Calculations on an O atom (bonded to 3 In and 1 Ga; 3.89 Å from the defect) at interstitial H (charge -1; as a hydroxyl; nearest metals In at 2.3 Å, Zn at 2.3 Å, Zn at 2.6 Å, In at 2.7 Å and In at 2.8 Å) in amorphous In-Ga-Zn oxide (In:Ga:Zn = 3:1:1) with HSE06 on r²SCAN geometries (remark: such values missed their lab check; a learned potential made the glass; it may ionize in a larger cell; metals trap two of the electrons, and in HSE06 such forms are almost never as stable as charge +1) yield a nuclear quadrupole coupling constant C_Q of ¹⁷O of 2.28 MHz.
Calculations on an O atom (bonded to 3 Ga; 3.07 Å from the defect) at an O vacancy holding one H (charge -1; as H on metal; the missing O was bonded to 1 In and 2 Ga; nearest metals In at 1.8 Å, Ga at 2.0 Å, Ga at 2.2 Å, Ga at 3.3 Å and Ga at 3.5 Å) in indium gallium oxide (amorphous, 1 In per 5 Ga) with r2SCAN (remark: such values missed their lab check; a learned potential made the glass; metals trap two of the electrons, and in HSE06 such forms are almost never as stable as charge +1) yield a nuclear quadrupole coupling constant C_Q of ¹⁷O of 5.08 MHz and a quadrupole asymmetry parameter η of 0.31.
With LAK on r²SCAN geometries, we obtain for an O atom (bonded to 3 In and 1 Ga; 2.98 Å from the defect) at an O vacancy (charge +2; the missing O was bonded to 1 In, 1 Ga and 1 Zn; nearest metals Zn at 2.3 Å, In at 2.4 Å, Ga at 2.6 Å, In at 3.0 Å and In at 3.2 Å) in a-InGaZnO (In:Ga:Zn = 2:3:1) (remark: such values missed their lab check; a learned potential made the glass; includes a lasting rearrangement of the glass) a nuclear quadrupole coupling constant C_Q of ¹⁷O of -1.20 MHz.
With LAK on r²SCAN geometries, we obtain for an O atom (bonded to 3 In at 2.12 to 2.15 Å) in indium gallium oxide (amorphous, 2 In per 1 Ga) (defect-free, quenched sample 5) (remark: such values missed their lab check; a learned potential made the glass) a nuclear quadrupole coupling constant C_Q of ¹⁷O of 4.38 MHz.
Calculations on an O atom (bonded to 2 In and 1 Ga; 2.94 Å from the defect) at an O vacancy (charge +2; the missing O was bonded to 3 In; nearest metals In at 2.1 Å, In at 2.3 Å, In at 2.4 Å, In at 3.0 Å and In at 3.2 Å) in a-InGaZnO (In:Ga:Zn = 5:1:6) with LAK on r²SCAN geometries (remark: such values missed their lab check; a learned potential made the glass) yield a nuclear quadrupole coupling constant C_Q of ¹⁷O of 4.59 MHz.
With HSE06 on r²SCAN geometries, we obtain for an O atom (bonded to 4 In; 3.07 Å from the defect) at an O vacancy (charge 0; the missing O was bonded to 3 In and 1 Ga; nearest metals In at 1.5 Å, In at 2.4 Å, Ga at 2.5 Å, In at 2.6 Å and In at 2.8 Å) in indium gallium oxide (amorphous, 3 In per 1 Ga) (remark: such values missed their lab check; a learned potential made the glass; it may ionize in a larger cell; includes a lasting rearrangement of the glass) a nuclear quadrupole coupling constant C_Q of ¹⁷O of 2.92 MHz.
With r2SCAN, we obtain for an O atom (bonded to 2 Ga and 1 Zn; 2.98 Å from the defect) at an O vacancy holding one H (charge -1; as H on metal; the missing O was bonded to 1 Ga and 3 Zn; nearest metals Zn at 1.5 Å, Ga at 1.7 Å, Zn at 2.0 Å, Zn at 2.3 Å and Ga at 3.5 Å) in amorphous In-Ga-Zn oxide (In:Ga:Zn = 1:3:6) (remark: such values missed their lab check; a learned potential made the glass; metals trap two of the electrons, and in HSE06 such forms are almost never as stable as charge +1; the sign means little, as η is near 1) a nuclear quadrupole coupling constant C_Q of ¹⁷O of 4.53 MHz and a quadrupole asymmetry parameter η of 0.93.
With r2SCAN, we obtain for an O atom (bonded to 1 In and 2 Zn; 1.90 Å from the defect) at interstitial H (charge +1; as a hydroxyl; nearest metals Zn at 2.3 Å, Zn at 2.3 Å, Zn at 2.6 Å, Zn at 2.9 Å and In at 3.0 Å) in indium zinc oxide (amorphous, 1 In per 1 Zn) (remark: such values missed their lab check; a learned potential made the glass) a nuclear quadrupole coupling constant C_Q of ¹⁷O of 4.28 MHz and a quadrupole asymmetry parameter η of 0.87.
With r²SCAN with semicore states, we obtain for an O atom (bonded to 2 Ga at 1.82 to 1.83 Å) in gallium zinc oxide (amorphous, 1 Ga per 1 Zn) (defect-free, quenched sample 8) (remark: such values missed their lab check; a learned potential made the glass; the sign means little, as η is near 1) a nuclear quadrupole coupling constant C_Q of ¹⁷O of -4.88 MHz.
Calculations on an O atom (bonded to 4 In; 3.04 Å from the defect) at an O vacancy holding one H (charge +1; as H on metal; the missing O was bonded to 4 In; nearest metals In at 1.9 Å, In at 2.2 Å, In at 2.2 Å, In at 2.7 Å and In at 3.4 Å) in amorphous form of In2O3 with r2SCAN (remark: such values missed their lab check; a learned potential made the glass) yield a nuclear quadrupole coupling constant C_Q of ¹⁷O of -2.01 MHz and a quadrupole asymmetry parameter η of 0.84.
With LAK on r²SCAN geometries, we obtain for an O atom (bonded to 1 Ga and 2 Zn; 1.68 Å from the defect) at interstitial H (charge -1; as a hydroxyl; nearest metals Ga at 2.4 Å, Zn at 2.5 Å, Ga at 2.8 Å, In at 2.8 Å and Zn at 3.0 Å) in a-InGaZnO (In:Ga:Zn = 1:4:1) (remark: such values missed their lab check; a learned potential made the glass; metals trap two of the electrons, and in HSE06 such forms are almost never as stable as charge +1) a nuclear quadrupole coupling constant C_Q of ¹⁷O of -2.47 MHz.
Calculations on an O atom (bonded to 2 In and 1 Zn; to 2 In and 2 Zn without the defect; 1.61 Å from the defect) at interstitial H (charge +1; as a hydroxyl; nearest metals Zn at 2.3 Å, In at 2.7 Å, Zn at 2.8 Å, In at 2.9 Å and Zn at 3.0 Å) in indium zinc oxide (amorphous, 1 In per 2 Zn) with HSE06 on r²SCAN geometries (remark: such values missed their lab check; a learned potential made the glass; includes a lasting rearrangement of the glass) yield a nuclear quadrupole coupling constant C_Q of ¹⁷O of 3.64 MHz.
With HSE06 on r²SCAN geometries, we obtain for an O atom (bonded to 1 In and 3 Zn; 2.70 Å from the defect) at an O vacancy with one H 3.6 Å away (charge -1; as H on metal; the missing O was bonded to 1 Ga and 3 Zn; the metals nearest to the vacant site are Zn at 1.2 Å, Ga at 1.6 Å, Zn at 2.4 Å, Ga at 3.0 Å and Ga at 3.5 Å) in a-InGaZnO (In:Ga:Zn = 1:3:2) (remark: such values missed their lab check; a learned potential made the glass; metals trap two of the electrons, and in HSE06 such forms are almost never as stable as charge +1) a nuclear quadrupole coupling constant C_Q of ¹⁷O of -1.94 MHz.
With r2SCAN, we obtain for an O atom (bonded to 2 In and 1 Ga; 3.95 Å from the defect) at an O vacancy holding one H (charge -1; as H on metal; the missing O was bonded to 2 In and 2 Ga; nearest metals Ga at 1.9 Å, In at 2.1 Å, In at 2.2 Å, Ga at 2.3 Å and Ga at 3.6 Å) in indium gallium oxide (amorphous, 1 In per 1 Ga) (remark: such values missed their lab check; a learned potential made the glass; metals trap two of the electrons, and in HSE06 such forms are almost never as stable as charge +1) a nuclear quadrupole coupling constant C_Q of ¹⁷O of 3.36 MHz and a quadrupole asymmetry parameter η of 0.66.
Calculations on an O atom (bonded to 2 In, 1 Ga and 1 Zn; 2.88 Å from the defect) at interstitial H (charge +1; as a hydroxyl; nearest metals In at 2.5 Å, In at 2.5 Å, In at 2.7 Å, Zn at 3.0 Å and In at 3.3 Å) in a-InGaZnO (In:Ga:Zn = 2:1:2) with r2SCAN (remark: such values missed their lab check; a learned potential made the glass) yield a nuclear quadrupole coupling constant C_Q of ¹⁷O of -2.62 MHz and a quadrupole asymmetry parameter η of 0.72.
With HSE06 on r²SCAN geometries, we obtain for an O atom (bonded to 3 Ga; 2.72 Å from the defect) at interstitial H (charge -1; as H on metal; nearest metals Ga at 1.6 Å, Zn at 1.8 Å, Zn at 3.0 Å, Ga at 3.4 Å and Ga at 3.4 Å) in gallium zinc oxide (amorphous, 2 Ga per 1 Zn) (remark: such values missed their lab check; a learned potential made the glass; usually not the lowest form at this charge) a nuclear quadrupole coupling constant C_Q of ¹⁷O of 5.98 MHz.
Calculations on an O atom (bonded to 2 Ga and 2 Zn; to 2 Ga and 1 Zn without the defect; 2.56 Å from the defect) at an O vacancy holding one H (charge -1; as H on metal; the missing O was bonded to 2 Ga and 1 Zn; nearest metals Ga at 1.4 Å, Ga at 1.8 Å, Zn at 2.8 Å, Ga at 3.2 Å and Ga at 3.3 Å) in amorphous Ga-Zn oxide (Ga:Zn = 5:1) with r2SCAN (remark: such values missed their lab check; a learned potential made the glass; metals trap two of the electrons) yield a nuclear quadrupole coupling constant C_Q of ¹⁷O of 2.75 MHz and a quadrupole asymmetry parameter η of 0.83.
With LAK on r²SCAN geometries, we obtain for an O atom (bonded to 1 Ga and 3 Zn; 3.65 Å from the defect) at interstitial H (charge +1; as a hydroxyl; nearest metals Zn at 2.5 Å, Zn at 2.6 Å, Zn at 2.6 Å, Zn at 2.7 Å and Zn at 2.7 Å) in gallium zinc oxide (amorphous, 1 Ga per 5 Zn) (remark: such values missed their lab check; a learned potential made the glass; includes a lasting rearrangement of the glass) a nuclear quadrupole coupling constant C_Q of ¹⁷O of 2.95 MHz.
Calculations on an O atom (bonded to 1 In and 2 Ga at 1.83 to 2.14 Å) (the higher in coupling of 2 such) in a-InGaZnO (In:Ga:Zn = 1:2:1) (defect-free, quenched sample 6) with LAK on r²SCAN geometries (remark: such values missed their lab check; a learned potential made the glass) yield a nuclear quadrupole coupling constant C_Q of ¹⁷O of 4.42 MHz.
With HSE06 on r²SCAN geometries, we obtain for an O atom (bonded to 4 Zn; 3.04 Å from the defect) at an O vacancy (charge 0; the missing O was bonded to 4 Zn; nearest metals Zn at 1.6 Å, Zn at 1.8 Å, Zn at 1.8 Å, Zn at 2.2 Å and Zn at 2.7 Å) in amorphous In-Zn oxide (In:Zn = 1:5) (remark: such values missed their lab check; a learned potential made the glass; it may ionize in a larger cell) a nuclear quadrupole coupling constant C_Q of ¹⁷O of -3.58 MHz.
Calculations on an O atom (bonded to 3 In and 1 Zn; 3.51 Å from the defect) (the higher in coupling of 2 such) at an O vacancy holding one H (charge -1; as H on metal; the missing O was bonded to 3 In; nearest metals In at 1.8 Å, In at 2.1 Å, In at 2.7 Å, In at 3.5 Å and In at 3.6 Å) in amorphous In-Zn oxide (In:Zn = 2:1) with r2SCAN (remark: such values missed their lab check; a learned potential made the glass; it may ionize in a larger cell; metals trap two of the electrons, and in HSE06 such forms are almost never as stable as charge +1) yield a nuclear quadrupole coupling constant C_Q of ¹⁷O of 3.33 MHz and a quadrupole asymmetry parameter η of 0.70.
With r2SCAN, we obtain for an O atom (bonded to 1 In, 1 Ga and 2 Zn; 3.37 Å from the defect) at two interstitial H from a split H2 (charge 0; as one H on metal and a hydroxyl; the metals nearest to either H are Zn at 1.6 Å, Ga at 2.4 Å, Zn at 2.5 Å, Ga at 2.6 Å and Zn at 2.7 Å) in low-density a-InGaZnO4 model with ρ = 5.53 g·cm⁻³ (remark: such values missed their lab check; a learned potential made the glass) a nuclear quadrupole coupling constant C_Q of ¹⁷O of 3.99 MHz and a quadrupole asymmetry parameter η of 0.71.
Calculations on an O atom (bonded to 1 In and 3 Zn at 1.90 to 2.64 Å) in a-InGaZnO (In:Ga:Zn = 5:1:3) (defect-free, quenched sample 6) with r²SCAN with semicore states (remark: such values missed their lab check; a learned potential made the glass) yield a nuclear quadrupole coupling constant C_Q of ¹⁷O of 5.45 MHz.
With LAK on r²SCAN geometries, we obtain for an O atom (bonded to 4 In; 3.73 Å from the defect) at an O vacancy holding one H (charge -1; as H on metal; the missing O was bonded to 1 In, 1 Ga and 2 Zn; nearest metals Zn at 1.6 Å, Ga at 1.7 Å, Zn at 2.0 Å, In at 2.6 Å and Zn at 3.2 Å) in a-InGaZnO (In:Ga:Zn = 4:2:3) (remark: such values missed their lab check; a learned potential made the glass; it may ionize in a larger cell; metals trap two of the electrons, and in HSE06 such forms are almost never as stable as charge +1) a nuclear quadrupole coupling constant C_Q of ¹⁷O of 2.18 MHz.